Simulation summary

Q: What does transition-state theory with Eckart tunneling on PW6B95-D3(BJ)//ωB97X-D3(BJ) give for the gas-phase ligand-exchange reaction Nb(CH₃)₃Cl₂ + BH₃ → NbH(CH₃)₂Cl₂ + BH₂CH₃ (remark: not checked against measurements; part of the path wasn't followed, so the barrier may be higher)?
A: The log10 of the high-pressure-limit rate constant (cm³ molecule⁻¹ s⁻¹) at 100 °C is -16.1, the log10 of the high-pressure-limit rate constant (cm³ molecule⁻¹ s⁻¹) at 200 °C is -15.4, the log10 of the high-pressure-limit rate constant (cm³ molecule⁻¹ s⁻¹) at 300 °C is -14.9 and the log10 of the high-pressure-limit rate constant (cm³ molecule⁻¹ s⁻¹) at 400 °C is -14.5.

Task: estimate the transition-state theory with Eckart tunneling on PW6B95-D3(BJ)//ωB97X-D3(BJ) result for SnCl₂I₂ + HI → SnClI₃ + HCl (gas-phase protonolysis) (remark: the same calculation in ωB97M-V missed its lab check on rates).
Answer: log10 of the high-pressure-limit rate constant (cm³ molecule⁻¹ s⁻¹) at 100 °C -23.2, log10 of the high-pressure-limit rate constant (cm³ molecule⁻¹ s⁻¹) at 200 °C -21.2, log10 of the high-pressure-limit rate constant (cm³ molecule⁻¹ s⁻¹) at 300 °C -19.8 and log10 of the high-pressure-limit rate constant (cm³ molecule⁻¹ s⁻¹) at 400 °C -18.9

Q: What does transition-state theory with Eckart tunneling on PBE0-D3(BJ)//ωB97X-D3(BJ) give for the gas-phase protolysis Ti(N(CH3)2)3Cp + HCOOH → Ti(N(CH3)2)2(HCOO)Cp + HN(CH3)2 (remark: the same calculation in ωB97M-V missed its lab check on rates; a lower saddle may exist; overstated, as the saddle lies below the reactants)?
A: The log10 of the high-pressure-limit rate constant (cm³ molecule⁻¹ s⁻¹) at 100 °C is -9.9, the log10 of the high-pressure-limit rate constant (cm³ molecule⁻¹ s⁻¹) at 200 °C is -11.1, the log10 of the high-pressure-limit rate constant (cm³ molecule⁻¹ s⁻¹) at 300 °C is -12.0 and the log10 of the high-pressure-limit rate constant (cm³ molecule⁻¹ s⁻¹) at 400 °C is -12.6.

Q: What does transition-state theory with Eckart tunneling on PBE0-D3(BJ)//ωB97X-D3(BJ) give for the gas-phase abstraction Ni(dmap)2 + CH3 → Ni(CH3N(CH3)CHCH(CH3)O)(dmap) + CH4 (dmap: 1-dimethylamino-2-propoxide) (remark: not checked against measurements)?
A: The log10 of the high-pressure-limit rate constant (cm³ molecule⁻¹ s⁻¹) at 100 °C is -16.4, the log10 of the high-pressure-limit rate constant (cm³ molecule⁻¹ s⁻¹) at 200 °C is -15.8, the log10 of the high-pressure-limit rate constant (cm³ molecule⁻¹ s⁻¹) at 300 °C is -15.3 and the log10 of the high-pressure-limit rate constant (cm³ molecule⁻¹ s⁻¹) at 400 °C is -14.9.

Task: estimate the transition-state theory with Eckart tunneling on r2SCAN-D4//ωB97X-D3(BJ) result for the gas-phase protolysis TiCpCl3 + CH3OH → Ti(CH3O)Cl3 + CpH (remark: the same calculation in ωB97M-V missed its lab check on rates; part of the path wasn't followed, so the barrier may be higher).
Answer: log10 of the high-pressure-limit rate constant (cm³ molecule⁻¹ s⁻¹) at 100 °C -25.3, log10 of the high-pressure-limit rate constant (cm³ molecule⁻¹ s⁻¹) at 200 °C -23.2, log10 of the high-pressure-limit rate constant (cm³ molecule⁻¹ s⁻¹) at 300 °C -21.8 and log10 of the high-pressure-limit rate constant (cm³ molecule⁻¹ s⁻¹) at 400 °C -20.8

Q: What does transition-state theory with Eckart tunneling on r2SCAN-D4//ωB97X-D3(BJ) give for the homogeneous gas reaction Ti(CH₃)Cl₃ + CH₃ → Ti(CH₂)Cl₃ + CH₄ (abstraction route) (remark: not checked against measurements)?
A: The log10 of the high-pressure-limit rate constant (cm³ molecule⁻¹ s⁻¹) at 100 °C is -14.9, the log10 of the high-pressure-limit rate constant (cm³ molecule⁻¹ s⁻¹) at 200 °C is -14.6, the log10 of the high-pressure-limit rate constant (cm³ molecule⁻¹ s⁻¹) at 300 °C is -14.3 and the log10 of the high-pressure-limit rate constant (cm³ molecule⁻¹ s⁻¹) at 400 °C is -14.1.

Q: What does transition-state theory with Eckart tunneling on ωB97M-V//ωB97X-D3(BJ) give for the gas-phase ligand exchange Ir(Me-amd)(CO)2 + AlCl3 → IrCl(CO)2 + Al(Me-amd)Cl2 (Me-amd: N,N'-dimethylacetamidinate) (remark: not checked against measurements; in ωB97M-V at 300 °C it's limited by collisions, so only an upper bound; overstated, as the saddle lies below the reactants; the pair may be trapped as a complex)?
A: The log10 of the high-pressure-limit rate constant (cm³ molecule⁻¹ s⁻¹) at 100 °C is -9.7, the log10 of the high-pressure-limit rate constant (cm³ molecule⁻¹ s⁻¹) at 200 °C is -9.7, the log10 of the high-pressure-limit rate constant (cm³ molecule⁻¹ s⁻¹) at 300 °C is -9.7 and the log10 of the high-pressure-limit rate constant (cm³ molecule⁻¹ s⁻¹) at 400 °C is -9.6.

Q: What does transition-state theory with Eckart tunneling on r2SCAN-D4//ωB97X-D3(BJ) give for the gas-phase ligand exchange Ti(N(CH3)2)3Cp + AlH3 → TiH(N(CH3)2)3 + AlH2Cp (remark: not checked against measurements)?
A: The log10 of the high-pressure-limit rate constant (cm³ molecule⁻¹ s⁻¹) at 100 °C is -15.4, the log10 of the high-pressure-limit rate constant (cm³ molecule⁻¹ s⁻¹) at 200 °C is -14.5, the log10 of the high-pressure-limit rate constant (cm³ molecule⁻¹ s⁻¹) at 300 °C is -14.4 and the log10 of the high-pressure-limit rate constant (cm³ molecule⁻¹ s⁻¹) at 400 °C is -14.4.

Task: estimate the transition-state theory with Eckart tunneling on r2SCAN-D4//ωB97X-D3(BJ) result for BCl₂OH + H₂O → BCl(OH)₂ + HCl (gas-phase protonolysis) (remark: the same calculation in ωB97M-V missed its lab check on rates).
Answer: log10 of the high-pressure-limit rate constant (cm³ molecule⁻¹ s⁻¹) at 100 °C -18.1, log10 of the high-pressure-limit rate constant (cm³ molecule⁻¹ s⁻¹) at 200 °C -17.2, log10 of the high-pressure-limit rate constant (cm³ molecule⁻¹ s⁻¹) at 300 °C -16.5 and log10 of the high-pressure-limit rate constant (cm³ molecule⁻¹ s⁻¹) at 400 °C -16.0

Task: estimate the transition-state theory with Eckart tunneling on r2SCAN-D4//ωB97X-D3(BJ) result for the gas-phase protolysis Nb((CH3)3CN)(N(CH3)2)3 + N2H4 → Nb((CH3)3CN)(N(CH3)2)2(NH2NH) + HN(CH3)2 (remark: the same calculation in ωB97M-V missed its lab check on rates).
Answer: log10 of the high-pressure-limit rate constant (cm³ molecule⁻¹ s⁻¹) at 100 °C -16.1, log10 of the high-pressure-limit rate constant (cm³ molecule⁻¹ s⁻¹) at 200 °C -15.9, log10 of the high-pressure-limit rate constant (cm³ molecule⁻¹ s⁻¹) at 300 °C -15.8 and log10 of the high-pressure-limit rate constant (cm³ molecule⁻¹ s⁻¹) at 400 °C -15.6

Q: What does transition-state theory with Eckart tunneling on ωB97M-V//ωB97X-D3(BJ) give for the homogeneous gas reaction VCl₄ + CH₃ → VCl₃ + CH₃Cl (abstraction route) (remark: not checked against measurements)?
A: The log10 of the high-pressure-limit rate constant (cm³ molecule⁻¹ s⁻¹) at 100 °C is -13.7, the log10 of the high-pressure-limit rate constant (cm³ molecule⁻¹ s⁻¹) at 200 °C is -13.3, the log10 of the high-pressure-limit rate constant (cm³ molecule⁻¹ s⁻¹) at 300 °C is -13.0 and the log10 of the high-pressure-limit rate constant (cm³ molecule⁻¹ s⁻¹) at 400 °C is -12.8.

Task: estimate the transition-state theory with Eckart tunneling on ωB97M-V//ωB97X-D3(BJ) result for the homogeneous gas-phase step Ta(N(CH₃)₂)5 + CH₃ ⟶ CH₄ + Ta(CH₃NCH₂)(N(CH₃)₂)4 (remark: not checked against measurements).
Answer: log10 of the high-pressure-limit rate constant (cm³ molecule⁻¹ s⁻¹) at 100 °C -17.3, log10 of the high-pressure-limit rate constant (cm³ molecule⁻¹ s⁻¹) at 200 °C -16.5, log10 of the high-pressure-limit rate constant (cm³ molecule⁻¹ s⁻¹) at 300 °C -15.9 and log10 of the high-pressure-limit rate constant (cm³ molecule⁻¹ s⁻¹) at 400 °C -15.4

Task: estimate the transition-state theory with Eckart tunneling on r2SCAN-D4//ωB97X-D3(BJ) result for the vapor-phase oxidative addition (OA) step RhCl₃ + PH₃ → RhH(PH₂)Cl₃ (remark: the same calculation in ωB97M-V missed its lab check on rates; a ground state's spin is unsure; spin-contaminated; a lower saddle may exist; overstated, as the saddle lies below the reactants; may be far slower at low pressure; the pair may be trapped as a complex).
Answer: log10 of the high-pressure-limit rate constant (cm³ molecule⁻¹ s⁻¹) at 100 °C -9.4, log10 of the high-pressure-limit rate constant (cm³ molecule⁻¹ s⁻¹) at 200 °C -9.4, log10 of the high-pressure-limit rate constant (cm³ molecule⁻¹ s⁻¹) at 300 °C -9.4 and log10 of the high-pressure-limit rate constant (cm³ molecule⁻¹ s⁻¹) at 400 °C -9.6

Task: estimate the transition-state theory with Eckart tunneling on ωB97M-V//ωB97X-D3(BJ) result for the gas-phase oxidative addition Rh(acac)(cod) + CH4 → RhH(acac)(CH3)(cod) (acac: acetylacetonate, cod: 1,5-cyclooctadiene) (remark: this method missed its lab check on rates; may be far slower at low pressure).
Answer: log10 of the high-pressure-limit rate constant (cm³ molecule⁻¹ s⁻¹) at 100 °C -35.0, log10 of the high-pressure-limit rate constant (cm³ molecule⁻¹ s⁻¹) at 200 °C -30.3, log10 of the high-pressure-limit rate constant (cm³ molecule⁻¹ s⁻¹) at 300 °C -27.2 and log10 of the high-pressure-limit rate constant (cm³ molecule⁻¹ s⁻¹) at 400 °C -25.0

Q: What does transition-state theory with Eckart tunneling on ωB97M-V//ωB97X-D3(BJ) give for BCl₂CH₃ + HCl → BCl₃ + CH₄ (gas-phase protonolysis) (remark: this method missed its lab check on rates)?
A: The log10 of the high-pressure-limit rate constant (cm³ molecule⁻¹ s⁻¹) at 100 °C is -31.9, the log10 of the high-pressure-limit rate constant (cm³ molecule⁻¹ s⁻¹) at 200 °C is -28.0, the log10 of the high-pressure-limit rate constant (cm³ molecule⁻¹ s⁻¹) at 300 °C is -25.4 and the log10 of the high-pressure-limit rate constant (cm³ molecule⁻¹ s⁻¹) at 400 °C is -23.6.

Q: What does transition-state theory with Eckart tunneling on PW6B95-D3(BJ)//ωB97X-D3(BJ) give for In(CH₃)₃ + CH₃CH₂OH → In(CH₃CH₂O)(CH₃)₂ + CH₄ (gas-phase protonolysis) (remark: the same calculation in ωB97M-V missed its lab check on rates)?
A: The log10 of the high-pressure-limit rate constant (cm³ molecule⁻¹ s⁻¹) at 100 °C is -19.6, the log10 of the high-pressure-limit rate constant (cm³ molecule⁻¹ s⁻¹) at 200 °C is -18.7, the log10 of the high-pressure-limit rate constant (cm³ molecule⁻¹ s⁻¹) at 300 °C is -18.1 and the log10 of the high-pressure-limit rate constant (cm³ molecule⁻¹ s⁻¹) at 400 °C is -17.6.